Relaxed structures from a DFT study of interstitial O near the interface of amorphous Al2O3 on amorphous In3GaZn2O8

They can include metastable forms and reference structures, such as a clean host or a free molecule. Learned potentials proposed many of the starting structures, and made any amorphous part.

A periodic cell (Al52Ga10In30O159Zn20, charge +2), relaxed in r2SCAN:
271
Lattice="11 0 0 0 11 0 0 0 26.1985" pbc="T T T"
O 7.535 9.43 0.245
O 0.356 10.119 0.214
In 8.277 3.5 0.316
In 2.557 3.623 0.617
Zn 3.601 0.235 0.722
O 5.552 7.095 0.654
Zn 6.881 0.19 0.751
O 5.962 3.145 1.124
O 9.201 5.141 1.112
Ga 5.701 5.185 1.054
In 9.413 9.23 1.069
In 10.932 6.258 1.249
In 3.486 7.406 1.153
O 1.346 7.803 1.2
O 3.803 5.163 1.413
Zn 0.036 2.184 1.561
O 9.178 2.266 1.697
O 3.347 1.889 1.814
O 3.287 9.603 1.754
Zn 1.337 9.763 2.008
O 5.856 0.045 2.404
O 9.393 7.538 2.366
O 1.329 3.383 2.453
O 8.856 10.573 2.577
O 0.85 0.665 2.682
In 5.304 2.045 2.729
Zn 8.383 5.785 2.725
O 6.49 5.568 2.761
O 3.966 7.139 3.274
Ga 2.286 1.732 3.406
Zn 3.938 5.055 3.413
Zn 8.842 2.736 3.489
O 0.527 6.398 3.532
In 4.18 9.554 3.62
Ga 10.288 0.006 3.656
O 0.186 9.337 3.672
O 7.133 1.984 3.926
O 4.564 3.413 4.101
O 9.468 4.491 4.13
Ga 10.163 7.66 4.063
In 7.218 10.659 4.054
In 0.619 4.33 4.16
O 3.554 0.5 4.265
Zn 2.273 7.067 4.326
O 6.014 8.971 4.322
In 6.097 6.891 4.455
O 10.02 1.529 4.643
O 2.469 5.218 4.918
O 8.4 7.091 4.913
O 1.703 2.574 5.008
O 2.83 8.744 5.196
O 8.88 10.151 5.412
In 6.16 2.944 5.529
Zn 1.051 9.416 5.451
O 6.566 5.038 5.606
O 10.779 7.926 5.872
Zn 4.316 0.594 6.03
O 6.481 0.561 6.008
In 8.614 5.103 5.974
In 8.832 1.115 6.285
O 4.985 6.948 6.275
In 2.908 3.889 6.418
Zn 1.136 1.486 6.513
O 4.462 2.451 6.633
O 10.765 4.016 6.554
O 7.992 3.064 6.688
In 8.807 8.403 6.709
O 0.805 10.67 6.864
In 3.825 8.36 7.114
O 10.586 2.734 7.176
Zn 5.681 5.508 7.323
Zn 0.287 6.692 7.328
O 0.752 4.759 7.353
O 9.302 6.346 7.55
O 4.3 10.384 7.569
O 2.103 2.488 7.882
O 1.741 7.9 7.887
O 7.172 8.764 7.9
In 6.461 10.786 8.006
O 4.039 4.691 8.145
O 8.472 0.682 8.275
Ga 0.86 9.581 8.325
In 4.039 2.492 8.754
In 7.768 2.833 8.826
O 6.782 4.874 8.846
O 10.117 9.14 8.81
O 6 1.711 8.92
In 0.453 3.144 9.207
Zn 8.618 5.591 9.244
O 4.377 8.076 9.199
O 9.439 3.849 9.701
O 0.011 1.179 9.847
Zn 2.271 7.579 9.836
In 6.57 8.136 9.828
O 1.848 9.688 9.872
In 4.017 10.091 9.916
In 9.302 0.084 10.123
O 3.433 1.054 10.13
In 4.764 5.218 10.089
O 6.168 10.189 10.126
O 1.959 3.801 10.416
O 8.493 7.194 10.366
Ga 10.136 8.062 10.375
O 0.506 6.886 10.542
Zn 1.595 0.506 10.642
O 4.703 3.264 10.745
O 8.013 1.653 10.837
Zn 5.993 1.598 10.932
O 3.192 6.386 11.061
O 5.999 6.528 11.114
O 9.867 9.551 11.509
Ga 3.087 2.795 11.637
In 1.449 5.351 11.857
In 9.118 2.99 11.955
O 3.769 9.546 12.029
Zn 7.839 6.465 12.145
O 2.054 1.385 12.287
In 4.514 7.487 12.334
O 10.847 3.97 12.355
O 7.879 4.593 12.559
O 5.323 1.238 12.688
O 6.267 8.567 12.704
O 2.954 4.157 12.865
Zn 5.525 10.347 12.863
O 10.011 1.379 13.238
Ga 9.93 9.015 13.302
O 8.723 7.607 13.469
Ga 0.82 1.457 13.604
O 0.632 8.405 13.703
In 2.467 9.473 13.655
O 0.868 5.7 13.948
O 3.397 7.528 14.016
Al 10.94 4.243 14.09
Ga 5.903 2.078 14.197
O 5.684 3.917 14.259
Al 7.514 4.27 14.265
O 7.732 2.445 14.356
Zn 3.856 4.529 14.418
In 7.151 8.507 14.606
O 1.338 10.981 14.565
O 0.913 2.917 14.71
O 6.365 10.466 14.682
O 9.424 9.954 14.828
O 9.411 4.546 14.913
Al 0.745 7.108 14.92
In 9.13 1.096 15.197
O 7.272 5.757 15.333
O 3.062 9.401 15.719
O 10.203 7.274 15.831
O 5.259 1.598 15.913
O 4.053 5.794 15.94
Al 8.979 5.975 15.916
Al 3.635 7.65 15.871
O 5.62 7.709 15.959
O 1.906 6.883 16.196
Al 6.14 0.082 16.296
O 3.004 3.55 16.269
Al 9.773 8.976 16.316
Al 1.823 10.548 16.275
Al 5.778 5.885 16.409
Al 1.21 2.669 16.47
O 8.084 8.503 16.63
O 10.371 2.095 16.662
Al 2.363 5.209 16.713
O 7.823 0.432 16.781
O 2.035 1.175 16.877
Al 4.546 2.9 16.941
O 0.29 9.738 16.939
O 0.636 4.324 17.055
O 5.753 4.203 17.218
Al 9.781 3.585 17.449
O 5.493 9.871 17.405
O 8.89 5.159 17.479
Al 6.544 8.304 17.5
O 8.043 2.898 17.857
O 3.836 7.776 17.864
O 6.638 6.432 17.976
Al 7.28 4.48 18.118
O 2.584 10.287 18.209
Al 7.917 1.239 18.349
Al 4.079 9.429 18.35
O 4.204 2.055 18.429
O 2.535 5.323 18.463
Al 2.538 1.164 18.702
Al 0.829 9.636 18.679
O 1.42 2.592 18.845
Al 2.705 6.983 18.961
Al 1.104 4.389 19.114
O 6.47 0.621 19.172
O 10.184 3.512 19.238
O 1.325 8.02 19.178
O 6.832 8.579 19.253
O 10.145 9.1 19.276
O 9.324 0.897 19.374
O 0.025 5.765 19.495
O 0.779 0.219 19.58
Al 10.883 1.867 19.571
Al 7.222 6.849 19.702
Al 5.067 1.573 19.932
O 7.515 4.772 19.88
Al 10.668 7.459 19.944
Al 9.433 5.062 20.05
O 8.922 6.837 20.103
O 4.527 9.39 20.144
Al 6.378 10.026 20.294
Al 9.471 10.363 20.264
O 3.364 0.906 20.38
O 3.429 6.806 20.553
O 5.906 2.877 20.922
O 1.826 4.335 20.921
O 5.931 6.427 20.873
O 7.968 10.22 21.088
O 0.416 1.919 21.309
Al 6.124 4.678 21.299
Al 4.813 7.793 21.298
O 5.569 0.401 21.397
Al 0.938 0.201 21.473
Al 3.787 10.515 21.468
Al 2.948 5.514 21.643
O 2.082 9.847 21.564
O 9.812 4.657 21.748
O 0.176 7.44 21.656
O 10.405 10.395 21.742
O 6.149 8.801 21.977
Al 1.38 3.103 22.105
Al 6.447 1.744 22.239
O 4.367 4.585 22.191
Al 1.722 8.165 22.407
Al 0.165 5.77 22.599
O 3.627 8.266 22.608
Al 7.57 9.506 22.646
O 8.138 2.167 22.705
O 7.181 4.798 22.817
O 1.935 6.322 22.834
Al 8.748 3.901 22.943
O 2.788 2.384 22.961
O 3.979 10.888 23.288
O 0.999 0.433 23.432
O 0.728 4.06 23.384
Al 10.45 9.955 23.421
Al 4.133 3.403 23.492
O 8.991 8.844 23.471
O 7.048 10.961 23.64
O 5.584 2.384 23.666
Al 2.654 0.849 23.86
O 0.765 8.822 23.892
O 10.092 5.966 23.979
O 5.01 6.381 24.103
Al 8.357 1.199 24.222
Al 6.56 5.707 24.233
Al 4.114 7.829 24.227
Al 5.387 10.701 24.34
Al 9.273 7.375 24.473
O 9.8 0.246 24.563
O 9.314 3.478 24.597
O 5.352 9.018 24.844
O 7.571 7.052 24.865
Al 0.02 3.95 24.97
Al 0.512 0.626 25.296
O 3.987 3.357 25.272
O 2.808 7.998 25.385
O 2.334 0.615 25.535
O 7.443 1.731 25.644
Al 5.662 2.55 25.569
O 6.57 4.55 25.57
Al 1.053 8.477 25.651
O 5.173 0.706 25.794
O 0.422 2.341 25.821
Al 6.527 8.134 25.844
O 10.259 7.82 25.882
O 0.951 4.897 26.167

A periodic cell (Al52Ga10In30O159Zn20, charge +2), relaxed in r2SCAN:
271
Lattice="11 0 0 0 11 0 0 0 26.1985" pbc="T T T"
O 7.541 9.463 0.242
O 0.35 10.131 0.229
In 8.283 3.5 0.327
In 2.566 3.654 0.625
Zn 3.591 0.256 0.734
O 5.574 7.146 0.661
Zn 6.869 0.201 0.791
Ga 5.737 5.232 0.944
O 5.966 3.164 1.117
O 9.159 5.158 1.147
In 3.48 7.416 1.149
In 9.41 9.248 1.078
O 1.347 7.815 1.19
O 3.852 5.197 1.307
In 10.916 6.264 1.258
Zn 0.051 2.236 1.582
O 9.19 2.278 1.715
O 3.34 1.924 1.815
O 3.294 9.609 1.766
Zn 1.34 9.775 2.009
O 5.838 0.083 2.445
O 9.376 7.554 2.365
O 1.338 3.433 2.505
O 8.835 10.589 2.595
O 0.862 0.703 2.692
In 5.274 2.098 2.747
O 6.429 5.574 2.755
Zn 8.355 5.797 2.772
Zn 4.349 5.133 3.263
O 3.94 7.048 3.281
Ga 2.274 1.81 3.424
Zn 8.815 2.744 3.502
O 0.539 6.382 3.455
Ga 10.293 0.038 3.635
O 0.176 9.361 3.647
In 4.185 9.633 3.626
O 7.078 2.05 3.921
Ga 10.18 7.663 4.041
O 4.454 3.498 4.13
In 7.224 10.685 4.101
In 0.571 4.364 4.224
O 9.443 4.491 4.165
O 3.539 0.571 4.275
Zn 2.323 6.973 4.348
O 6.001 8.993 4.31
In 6.191 6.947 4.54
O 9.992 1.54 4.636
O 8.405 7.08 4.892
O 1.694 2.648 5.045
O 2.86 8.745 5.144
Zn 1.083 9.412 5.405
O 8.874 10.148 5.473
In 6.145 2.928 5.574
O 6.567 5.023 5.607
O 1.885 5.5 5.573
O 10.821 7.902 5.826
O 6.433 0.568 5.994
In 8.607 5.072 6.02
Zn 4.296 0.601 6.051
In 8.908 1.106 6.348
O 4.953 6.905 6.257
Zn 1.174 1.478 6.546
In 2.881 3.924 6.468
O 4.426 2.47 6.633
O 7.969 3.025 6.715
O 10.662 3.893 6.714
In 8.902 8.374 6.783
O 0.831 10.645 6.841
Zn 0.583 6.513 7.001
In 3.828 8.348 7.095
O 10.537 2.56 7.26
Zn 5.678 5.495 7.336
O 9.307 6.339 7.512
O 4.297 10.366 7.56
O 0.464 4.641 7.68
O 1.788 7.861 7.842
O 2.095 2.498 7.907
O 7.168 8.729 7.864
In 6.465 10.755 7.986
O 4.047 4.683 8.174
O 8.454 0.638 8.311
Ga 0.875 9.514 8.282
In 4.023 2.481 8.775
O 6.788 4.869 8.848
O 10.13 9.089 8.765
O 5.978 1.681 8.908
In 7.738 2.808 8.856
Zn 8.672 5.564 9.202
O 4.393 8.046 9.18
In 0.425 3.094 9.297
O 9.388 3.803 9.758
Zn 2.284 7.527 9.808
In 6.583 8.101 9.795
O 1.854 9.648 9.835
O 10.998 1.135 9.914
In 4.024 10.053 9.904
O 3.438 1.014 10.132
In 4.798 5.19 10.115
O 6.176 10.157 10.109
In 9.274 0.064 10.167
O 8.511 7.162 10.343
Ga 10.158 8.022 10.342
O 1.975 3.76 10.444
Zn 1.606 0.447 10.649
O 0.54 6.876 10.573
O 4.712 3.232 10.759
Zn 5.968 1.544 10.932
O 7.978 1.616 10.872
O 3.215 6.357 11.06
O 6.017 6.527 11.123
O 9.873 9.508 11.489
Ga 3.098 2.763 11.664
In 1.465 5.329 11.864
In 9.094 2.977 11.966
O 3.755 9.53 12.022
Zn 7.854 6.446 12.128
O 2.058 1.348 12.293
In 4.516 7.481 12.332
O 10.841 3.95 12.351
O 7.869 4.582 12.571
O 5.289 1.226 12.703
O 6.253 8.572 12.72
O 2.96 4.132 12.882
Zn 5.502 10.339 12.883
O 10.005 1.361 13.237
Ga 9.929 8.986 13.289
O 8.715 7.588 13.464
Ga 0.814 1.438 13.599
O 0.63 8.389 13.705
In 2.461 9.459 13.655
O 0.869 5.68 13.95
O 3.397 7.517 14.017
Al 10.936 4.226 14.084
Ga 5.9 2.062 14.203
O 5.683 3.902 14.275
Al 7.509 4.257 14.276
O 7.73 2.43 14.356
Zn 3.86 4.519 14.431
In 7.153 8.504 14.606
O 1.331 10.966 14.57
O 0.909 2.9 14.705
O 6.37 10.468 14.689
O 9.421 9.934 14.815
O 9.412 4.53 14.919
Al 0.746 7.091 14.918
In 9.129 1.08 15.195
O 7.272 5.744 15.344
O 3.063 9.393 15.72
O 10.203 7.261 15.828
O 5.261 1.591 15.925
O 4.054 5.787 15.947
Al 8.981 5.963 15.918
Al 3.636 7.642 15.87
O 5.622 7.703 15.963
O 1.905 6.874 16.197
Al 6.143 0.076 16.305
O 3.003 3.541 16.273
Al 9.776 8.965 16.306
Al 1.822 10.54 16.276
Al 5.778 5.879 16.415
Al 1.208 2.659 16.464
O 8.087 8.497 16.631
O 10.371 2.085 16.663
Al 2.363 5.201 16.715
O 7.828 0.422 16.787
O 2.032 1.167 16.882
Al 4.547 2.894 16.947
O 0.288 9.729 16.94
O 0.637 4.312 17.057
O 5.751 4.198 17.229
Al 9.783 3.577 17.448
O 5.495 9.865 17.411
O 8.895 5.153 17.485
Al 6.548 8.299 17.501
O 8.045 2.892 17.857
O 3.836 7.769 17.867
O 6.642 6.427 17.981
Al 7.283 4.474 18.12
O 2.583 10.28 18.212
Al 7.92 1.234 18.351
O 4.202 2.05 18.435
Al 4.078 9.422 18.35
O 2.535 5.316 18.466
Al 2.537 1.158 18.705
Al 0.828 9.629 18.68
O 1.423 2.587 18.855
Al 2.706 6.977 18.963
Al 1.106 4.383 19.116
O 6.471 0.618 19.175
O 10.185 3.507 19.24
O 1.326 8.015 19.182
O 6.837 8.575 19.256
O 10.147 9.095 19.284
O 9.326 0.895 19.378
O 0.028 5.759 19.498
O 0.78 0.215 19.581
Al 10.884 1.864 19.573
Al 7.226 6.846 19.704
Al 5.066 1.567 19.936
O 7.518 4.764 19.883
Al 10.67 7.454 19.948
Al 9.437 5.056 20.052
O 8.925 6.831 20.109
O 4.529 9.385 20.146
Al 6.38 10.022 20.292
Al 9.473 10.361 20.267
O 3.363 0.899 20.385
O 3.432 6.801 20.556
O 5.907 2.869 20.929
O 1.828 4.335 20.928
O 5.933 6.422 20.873
O 7.969 10.224 21.09
O 0.418 1.917 21.313
Al 6.129 4.671 21.294
Al 4.817 7.791 21.294
O 5.569 0.393 21.4
Al 0.941 0.2 21.468
Al 3.788 10.509 21.473
Al 2.953 5.513 21.65
O 2.081 9.847 21.572
O 0.18 7.436 21.659
O 10.407 10.399 21.743
O 9.819 4.653 21.752
O 6.157 8.794 21.977
Al 1.38 3.102 22.108
Al 6.454 1.732 22.243
O 4.373 4.583 22.2
Al 1.722 8.164 22.412
Al 0.169 5.77 22.601
O 3.632 8.269 22.605
Al 7.572 9.51 22.647
O 8.142 2.17 22.714
O 7.189 4.801 22.808
O 1.94 6.323 22.841
Al 8.753 3.9 22.946
O 2.786 2.378 22.964
O 3.975 10.891 23.294
O 0.991 0.43 23.443
O 0.733 4.06 23.391
Al 10.459 9.974 23.426
Al 4.137 3.391 23.492
O 8.998 8.861 23.473
O 7.047 10.971 23.637
O 5.586 2.369 23.671
Al 2.646 0.846 23.865
O 0.762 8.823 23.897
O 10.097 5.974 23.981
O 5.016 6.392 24.117
Al 8.354 1.202 24.233
Al 6.574 5.73 24.205
Al 4.122 7.843 24.226
Al 5.388 10.717 24.342
Al 9.285 7.39 24.468
O 9.799 0.257 24.576
O 9.316 3.486 24.606
O 5.362 9.032 24.832
O 7.578 7.074 24.851
Al 0.023 3.951 24.975
Al 0.507 0.636 25.313
O 3.99 3.347 25.271
O 2.816 8.02 25.384
O 2.33 0.615 25.543
O 6.597 4.569 25.541
Al 5.658 2.536 25.575
O 7.441 1.736 25.655
Al 1.053 8.483 25.654
O 5.172 0.704 25.81
O 0.424 2.351 25.838
Al 6.542 8.166 25.831
O 10.255 7.831 25.888
O 0.936 4.9 26.183

A periodic cell (Al52Ga10In30O159Zn20, charge +2), relaxed in r2SCAN:
271
Lattice="11 0 0 0 11 0 0 0 26.1985" pbc="T T T"
O 7.55 9.437 0.218
O 0.362 10.107 0.2
In 8.29 3.498 0.331
In 2.579 3.656 0.63
O 5.578 7.102 0.639
Zn 3.61 0.269 0.725
Zn 6.908 0.19 0.76
Ga 5.733 5.202 1.049
O 5.996 3.157 1.125
In 3.512 7.425 1.139
In 9.416 9.206 1.059
O 9.224 5.12 1.162
O 1.363 7.797 1.197
In 10.953 6.247 1.281
O 3.84 5.182 1.417
Zn 0.053 2.277 1.555
O 9.191 2.258 1.714
O 3.309 9.623 1.727
O 3.377 1.93 1.812
Zn 1.367 9.77 1.976
O 5.878 0.053 2.406
O 9.402 7.533 2.379
O 1.336 3.444 2.468
O 0.885 0.702 2.608
O 8.848 10.55 2.553
In 5.348 2.053 2.731
O 6.499 5.577 2.771
Zn 8.404 5.769 2.776
O 3.999 7.208 3.244
Ga 2.312 1.75 3.389
Zn 4.014 5.058 3.401
Ga 10.328 0.043 3.525
Zn 8.869 2.74 3.513
O 0.537 6.421 3.563
O 0.203 9.372 3.639
In 4.2 9.54 3.604
O 7.164 1.981 3.957
O 4.607 3.395 4.111
Ga 10.171 7.69 4.07
In 7.228 10.675 4.074
O 3.535 0.474 4.243
In 0.652 4.36 4.238
O 9.493 4.475 4.191
Zn 2.299 7.094 4.279
O 6.034 8.979 4.327
In 6.133 6.902 4.473
O 10.013 1.458 4.601
O 2.606 5.258 4.843
O 8.406 7.072 4.928
O 1.767 2.581 4.987
O 2.826 8.75 5.197
Zn 1.063 9.487 5.419
O 8.784 10.156 5.496
In 6.137 2.904 5.57
O 6.573 5.016 5.623
O 10.751 8.031 5.862
Zn 4.272 0.576 6.015
O 6.385 0.588 6.006
In 8.624 5.07 6.012
In 8.859 1.132 6.291
O 5.024 6.967 6.29
In 2.916 3.941 6.382
Zn 1.175 1.536 6.534
O 0.662 4.855 6.54
O 10.567 2.769 6.625
O 4.376 2.437 6.653
O 7.954 3.045 6.739
In 8.776 8.406 6.726
O 0.864 10.707 6.876
In 3.813 8.349 7.106
Zn 0.298 6.71 7.201
O 10.651 4.003 7.285
Zn 5.691 5.508 7.327
O 9.332 6.356 7.56
O 4.264 10.373 7.575
O 1.974 2.67 7.91
O 1.724 7.881 7.875
O 7.152 8.773 7.935
In 6.428 10.793 7.986
O 4.036 4.711 8.143
O 8.434 0.689 8.28
Ga 0.85 9.572 8.303
In 3.965 2.522 8.757
O 10.105 9.152 8.809
O 5.936 1.709 8.919
In 7.707 2.818 8.861
O 6.778 4.874 8.867
Zn 8.618 5.585 9.243
O 4.356 8.068 9.204
In 0.404 3.113 9.34
O 9.409 3.814 9.711
Zn 2.256 7.558 9.823
O 10.986 1.143 9.855
In 6.548 8.152 9.852
O 1.821 9.661 9.868
In 3.984 10.091 9.889
In 9.261 0.06 10.11
O 3.364 1.051 10.086
In 4.761 5.218 10.094
O 6.13 10.212 10.134
O 1.948 3.819 10.45
O 8.484 7.191 10.364
Ga 10.129 8.057 10.363
O 0.492 6.875 10.549
Zn 1.566 0.457 10.668
O 4.67 3.259 10.746
Zn 5.946 1.548 10.916
O 7.976 1.63 10.852
O 3.18 6.379 11.067
O 5.989 6.53 11.124
O 9.851 9.543 11.506
Ga 3.072 2.801 11.662
In 1.433 5.362 11.877
In 9.062 2.946 12.02
O 3.742 9.552 12.021
Zn 7.835 6.458 12.139
O 2.032 1.385 12.281
O 10.814 3.94 12.349
In 4.497 7.495 12.326
O 7.854 4.59 12.563
O 5.278 1.242 12.687
O 6.249 8.582 12.696
O 2.93 4.156 12.892
Zn 5.494 10.351 12.86
O 10.003 1.351 13.251
Ga 9.914 9.009 13.298
O 8.703 7.603 13.469
Ga 0.812 1.449 13.612
O 0.616 8.399 13.703
In 2.453 9.463 13.655
O 0.828 5.696 13.941
O 3.386 7.52 14.014
Al 10.918 4.229 14.084
Ga 5.889 2.067 14.193
O 7.728 2.434 14.318
O 5.673 3.906 14.272
Al 7.494 4.269 14.27
Zn 3.852 4.527 14.431
In 7.135 8.513 14.601
O 1.334 10.975 14.568
O 0.899 2.913 14.712
O 6.353 10.476 14.677
O 9.413 9.946 14.827
O 9.392 4.534 14.913
Al 0.727 7.103 14.92
In 9.119 1.087 15.204
O 7.259 5.752 15.338
O 3.054 9.395 15.717
O 10.189 7.267 15.833
O 5.255 1.599 15.915
O 4.046 5.792 15.947
Al 8.967 5.968 15.916
Al 3.626 7.646 15.87
O 5.612 7.709 15.956
O 1.895 6.875 16.188
Al 6.13 0.081 16.298
O 2.996 3.546 16.273
Al 9.764 8.971 16.315
Al 1.819 10.542 16.278
Al 5.769 5.885 16.416
Al 1.202 2.665 16.474
O 8.073 8.505 16.627
O 10.363 2.09 16.663
Al 2.352 5.205 16.715
O 7.813 0.431 16.782
O 2.029 1.171 16.878
Al 4.54 2.897 16.946
O 0.283 9.732 16.938
O 0.627 4.32 17.053
O 5.745 4.202 17.224
O 5.485 9.869 17.404
Al 9.776 3.581 17.451
O 8.883 5.154 17.48
Al 6.538 8.304 17.5
O 8.037 2.893 17.855
O 3.829 7.773 17.862
O 6.633 6.433 17.976
Al 7.275 4.475 18.12
O 2.579 10.281 18.206
Al 7.912 1.235 18.353
O 4.199 2.049 18.433
Al 4.074 9.425 18.353
O 2.529 5.321 18.463
Al 2.531 1.158 18.706
Al 0.824 9.632 18.679
O 1.416 2.591 18.842
Al 2.703 6.98 18.963
Al 1.101 4.386 19.118
O 6.466 0.616 19.173
O 10.179 3.508 19.239
O 1.321 8.015 19.174
O 6.83 8.578 19.252
O 10.143 9.098 19.278
O 9.323 0.894 19.373
O 0.02 5.761 19.493
O 0.779 0.219 19.576
Al 10.88 1.865 19.573
Al 7.22 6.849 19.701
Al 5.063 1.567 19.938
O 7.514 4.768 19.88
Al 10.665 7.456 19.943
Al 9.429 5.059 20.051
O 8.92 6.835 20.102
O 4.526 9.387 20.144
Al 6.377 10.022 20.298
Al 9.471 10.362 20.267
O 3.359 0.9 20.384
O 3.432 6.802 20.551
O 5.908 2.871 20.923
O 1.828 4.332 20.919
O 5.931 6.423 20.871
O 7.968 10.223 21.089
O 0.421 1.917 21.308
Al 6.125 4.673 21.3
Al 4.817 7.79 21.297
O 5.566 0.397 21.399
Al 0.942 0.199 21.471
Al 3.785 10.507 21.475
Al 2.953 5.511 21.642
O 2.079 9.842 21.56
O 9.812 4.655 21.747
O 0.179 7.434 21.651
O 10.408 10.397 21.741
O 6.156 8.798 21.971
Al 1.385 3.1 22.106
Al 6.452 1.737 22.243
O 4.37 4.58 22.19
Al 1.722 8.162 22.405
Al 0.171 5.766 22.593
O 3.631 8.274 22.6
Al 7.574 9.507 22.648
O 8.144 2.168 22.706
O 7.183 4.796 22.813
O 1.941 6.322 22.83
Al 8.75 3.902 22.945
O 2.791 2.386 22.968
O 3.977 10.89 23.294
O 1.003 0.425 23.434
O 0.732 4.063 23.378
Al 10.461 9.963 23.424
Al 4.139 3.403 23.498
O 8.999 8.851 23.471
O 7.049 10.968 23.635
O 5.59 2.384 23.668
Al 2.653 0.852 23.867
O 0.765 8.812 23.889
O 10.104 5.966 23.975
O 5.021 6.388 24.087
Al 8.362 1.2 24.223
Al 6.569 5.711 24.227
Al 4.123 7.835 24.218
Al 5.39 10.711 24.344
Al 9.287 7.376 24.465
O 9.805 0.252 24.563
O 9.314 3.495 24.601
O 7.584 7.055 24.849
O 5.36 9.023 24.833
Al 0.025 3.963 24.966
Al 0.511 0.634 25.309
O 4.003 3.371 25.278
O 2.817 7.996 25.375
O 2.334 0.635 25.543
O 7.456 1.734 25.646
Al 5.677 2.557 25.573
O 6.588 4.559 25.567
Al 1.058 8.463 25.646
O 5.185 0.716 25.797
O 0.413 2.354 25.811
Al 6.542 8.142 25.825
O 10.269 7.801 25.885
O 0.962 4.907 26.163
